crystal; symmetry; method; remark; heat of formation [eV/atom]
HfMnIr2Co2Al2; P-4m2, tetragonal; r²SCAN; doubtful: it includes the strain energy of another functional's geometry; -0.78
Al6N3P2As; Pmm2, orthorhombic; vdW-DF-C09; doubtful: it includes the strain energy of another functional's geometry; -0.67
InAl3P3As; P3m1, trigonal; r²SCAN; -; -0.60
Sn2SiC; R3m, rhombohedral; r2SCAN+SOC; -; 0.50
Li2TeS4; I-42m, tetragonal; r2SCAN+rVV10; -; -0.54
PbCd6S7; R3m; r²SCAN; -; -0.74
WCo2Zn; P4/mmm, tetragonal; rMS-RPBEl; -; 0.02
GeTe5; Cmcm, orthorhombic; rev-vdW-DF2; doubtful: it includes the strain energy of another functional's geometry; 0.15
HfZrSiGe; P21/m; PBEsol+SOC; doubtful: it includes the strain energy of another functional's geometry; -0.88
Ca4N2HBr; R-3m, rhombohedral; PET-OMat-S+D3(BJ) (machine-learned potential); -; -1.30
Pd5Sn; C2/m, monoclinic; OFR2; doubtful: it includes the strain energy of another functional's geometry; -0.35
Ti3V2Hf3; Immm, orthorhombic; r²SCAN; -; 0.19
Au5Zn4Pb; P4/mmm, tetragonal; vdW-DF-cx; doubtful: it includes the strain energy of another functional's geometry; -0.18
PbSi3; P-4m2; r²SCAN; -; 0.28
Sr2CaBN3; P4/mmm; PBEsol; -; -1.06
MgHf2Ni9; P4/mmm, tetragonal; PET-OMat-S (machine-learned potential); -; -0.39